Calculated properties

## the reaction SiFN(CH3)2* → SiN(CH3)2* + F* on Si-terminated C49-TiSi2(021) (axes a < c < b)
optB88-vdW//rev-vdW-DF2 results
remark: the same calculation in rev-vdW-DF2 missed its lab check
transition-state energy relative to the adsorbed reactant: 0.83 eV

## surface reaction CH3CHO_ads → CH3CO_ads + H_ads on RhAl(110), Al/Rh termination
rev-vdW-DF2 results
remark: this method missed its lab check
transition-state energy relative to the adsorbed reactant: 0.41 eV
transition-state level on the energy profile, with the gas-phase reactant as zero: -0.63 eV

## the reaction CHC* → C2* + H* on Si-terminated NiSi2(111)
optB88-vdW//rev-vdW-DF2 results
remark: the same calculation in rev-vdW-DF2 missed its lab check
transition-state energy relative to the adsorbed reactant: 1.32 eV

## surface reaction CH2NH2_ads → CHNH2_ads + H_ads on NiAl(110), Al/Ni termination
r2SCAN+rVV10//rev-vdW-DF2 results
remark: the same calculation in rev-vdW-DF2 missed its lab check
transition-state energy relative to the adsorbed reactant: 0.66 eV

## CHCHCCHCH dissociation into CHCHC and C2H2 on the Ni-terminated (100) surface of δ-Ni2Si (lattice axes b < a < c)
r2SCAN+rVV10//rev-vdW-DF2 results
remark: the same calculation in rev-vdW-DF2 missed its lab check
transition-state energy relative to the adsorbed reactant: 1.32 eV

## C6* ring-to-chain transformation on the (211) surface of iridium, chain-C6: a chain of bare carbon atoms, ring-C6: a ring of bare carbon atoms
rev-vdW-DF2 results
remark: this method missed its lab check
transition-state energy relative to the adsorbed reactant: 0.84 eV

## reaction Ru(tmm)(CO)3* → Ru(CH2C(CH)CH2)(CO)3* + H* on Al-terminated RuAl(100), tmm: trimethylenemethane
optB88-vdW//rev-vdW-DF2 results
remark: the same calculation in rev-vdW-DF2 missed its lab check
transition-state energy relative to the adsorbed reactant: 1.34 eV
transition-state level on the energy profile, with the gas-phase reactant as zero: -0.37 eV

## elementary step Al(N(CH3)2)Br* → N(CH3)2* + AlBr* on Al3Ta(110) (Al termination)
optB88-vdW//rev-vdW-DF2 results
remark: the same calculation in rev-vdW-DF2 missed its lab check
transition-state energy relative to the adsorbed reactant: 1.14 eV

## formation of CNH* and H* from CHNH* on the Mo/N-terminated β-Mo2N(001) slab
rev-vdW-DF2 results
remark: this method missed its lab check
transition-state energy relative to the adsorbed reactant: 0.58 eV

## Co(CH2CHCH2)(CO)2(ads) → Co(CH2CHCH2)(CO)(ads) + CO(ads) on mixed-terminated (Co/Si) CoSi(100)
optB88-vdW//rev-vdW-DF2 results
remark: the same calculation in rev-vdW-DF2 missed its lab check; the barrier may be too low, as DFT didn't follow the whole path
transition-state energy relative to the adsorbed reactant: 0.22 eV

## CHCHCHCHC* dissociation to CHCCHCHC* + H* at the (10-11) surface of ruthenium
rev-vdW-DF2 results
remark: this method missed its lab check; the saddle is mainly another motion than the bond's breaking
transition-state energy relative to the adsorbed reactant: 0.79 eV

## the reaction CH3NH* → CH3N* + H* on Si-terminated tetragonal WSi2(112)
r2SCAN+rVV10//rev-vdW-DF2 results
remark: the same calculation in rev-vdW-DF2 missed its lab check; the surface itself rearranges
transition-state energy relative to the adsorbed reactant: 1.64 eV

## SiBr3CH3* dissociation to SiBr2CH3* + Br* at the (110) surface of tungsten
r2SCAN+rVV10//rev-vdW-DF2 results
remark: the same calculation in rev-vdW-DF2 missed its lab check
transition-state energy relative to the adsorbed reactant: 0.16 eV
transition-state level on the energy profile, with the gas-phase reactant as zero: -0.92 eV

## the reaction Pt(PF3)2* → Pt(PF3)* + PF3* on Si-terminated PtSi(011) (axes b < a < c)
RPBE//rev-vdW-DF2 results
transition-state energy relative to the adsorbed reactant: 0.93 eV

## the reaction Rh(CH3C(O)CHC(CH2)O)(acac)2* → Rh(acac)2* + CH3C(O)CHC(CH2)O* on Rh(111) precovered with 15.9 Si per nm², 1.57 nm² cell, acac: acetylacetonate
optB88-vdW//rev-vdW-DF2 results
remark: the same calculation in rev-vdW-DF2 missed its lab check on clean surfaces' barriers; the saddle has no imaginary mode on a rigid slab; the saddle is mainly another motion than the bond's breaking
transition-state energy relative to the adsorbed reactant: 0.10 eV
reverse activation barrier from the separately adsorbed products: 1.97 eV

## dissociation of Al(CH3CH(CH3)O)Cl2* into AlCl2* and CH3CH(CH3)O* on Al-terminated γ-TiAl(110)
rev-vdW-DF2 results
remark: this method missed its lab check
transition-state energy relative to the adsorbed reactant: 0.83 eV
transition-state level on the energy profile, with the gas-phase reactant as zero: -1.78 eV

## the reaction SiClCH3* → CH3* + SiCl* on Si-terminated hexagonal MoSi2(10-11)
rev-vdW-DF2 results
remark: this method missed its lab check
transition-state energy relative to the adsorbed reactant: 1.16 eV

## dissociation of adsorbed Si2H6 into SiH3SiH2* and H* on Si-terminated NbSi2(10-12)
rev-vdW-DF2 results
remark: this method missed its lab check; it probably has a faster way to split
transition-state energy relative to the adsorbed reactant: 0.00 eV
transition-state level on the energy profile, with the gas-phase reactant as zero: -0.98 eV

## SiH3OH* dissociation to SiH2OH* + H* at the (110) surface of molybdenum
optB88-vdW//rev-vdW-DF2 results
remark: the same calculation in rev-vdW-DF2 missed its lab check; it probably has a faster way to split
transition-state energy relative to the adsorbed reactant: 0.09 eV
transition-state level on the energy profile, with the gas-phase reactant as zero: -2.31 eV

## H transfer from EtCp* to the Co(0001) surface to form cyclo[C(CHCH3)CHCHCHCH]* and H*
r2SCAN+rVV10//rev-vdW-DF2 results
remark: the same calculation in rev-vdW-DF2 missed its lab check
transition-state energy relative to the adsorbed reactant: 0.54 eV

## reaction Al(EtCp)Cl* → AlCl* + (EtCp)* on Al/Co-terminated CoAl(110)
RPBE//rev-vdW-DF2 results
transition-state energy relative to the adsorbed reactant: 0.51 eV

## surface step CH2C(CH)CH(ads) → CH2C(C)CH(ads) + H(ads) on CsCl-structured RuSi(110) with mixed Ru/Si termination
optB88-vdW//rev-vdW-DF2 results
remark: the same calculation in rev-vdW-DF2 missed its lab check
transition-state energy relative to the adsorbed reactant: 0.61 eV

## dissociation of adsorbed CH3NH into CH2NH* and H* on Al-terminated Al3Ti(110)
rev-vdW-DF2 results
remark: this method missed its lab check
transition-state energy relative to the adsorbed reactant: 1.43 eV

## the reaction Al(acac)(CH3)* → Al(acac)* + CH3* on Ni(111), acac: acetylacetonate
optB88-vdW//rev-vdW-DF2 results
remark: the same calculation in rev-vdW-DF2 missed its lab check; the barrier may be too low, as DFT didn't follow the whole path
transition-state energy relative to the adsorbed reactant: 0.94 eV

## the reaction SiH3N(CH3)2* → SiH2N(CH3)2* + H* on Ni/Si-terminated NiSi(111) precovered with 2.6 Si per nm², 1.16 nm² cell
r2SCAN+rVV10//rev-vdW-DF2 results
remark: the same calculation in rev-vdW-DF2 missed its lab check on clean surfaces' barriers; the saddle is mainly another motion than the bond's breaking
transition-state energy relative to the adsorbed reactant: 0.38 eV
transition-state level on the energy profile, with the gas-phase reactant as zero: -0.63 eV

## reaction Al(CH3CH(CH2)CH3)3Cl* → Al(CH3CH(CH2)CH3)2Cl* + CH3CH(CH2)CH3* on Al-terminated θ-CuAl2(001)
optB88-vdW//rev-vdW-DF2 results
remark: the same calculation in rev-vdW-DF2 missed its lab check; only an estimate, as no saddle converged
transition-state energy relative to the adsorbed reactant: 0.35 eV

## dissociation of SiOC(CH3)(CHC(CH3)(O))* into acac* and Si* on Cu(111), acac: acetylacetonate
optB88-vdW//rev-vdW-DF2 results
remark: the same calculation in rev-vdW-DF2 missed its lab check
transition-state energy relative to the adsorbed reactant: 0.74 eV

## rearrangement of Ti(NH3)I4* into Ti(NH2)(HI)I3* on the N/Ti termination of TiN(100)
r2SCAN+rVV10//rev-vdW-DF2 results
remark: the same calculation in rev-vdW-DF2 missed its lab check; further bonds break past the saddle; the top lies below the separated reactants or products
transition-state energy relative to the adsorbed reactant: 1.52 eV

## the reaction Ti(N(CH3)2)3(Cp)* → Ti(N(CH3)2)3* + (Cp)* on Si-terminated TiSi(210) (axes b < c < a)
r2SCAN+rVV10//rev-vdW-DF2 results
remark: the same calculation in rev-vdW-DF2 missed its lab check
transition-state energy relative to the adsorbed reactant: 0.75 eV
transition-state level on the energy profile, with the gas-phase reactant as zero: -0.52 eV

## the reaction Sc(N(CH3)2)2* → Sc(N(CH3)2)* + N(CH3)2* on Al/Sc-terminated Al3Sc(111)
RPBE//rev-vdW-DF2 results
transition-state energy relative to the adsorbed reactant: 0.95 eV